Compound & Space group & Method & max. atomic-sphere spin moment m$_s$ [μ_B] \\
\hline
Mn$_4$Rh$_5$Zn & P4/mmm & r²SCAN & 3.73 \\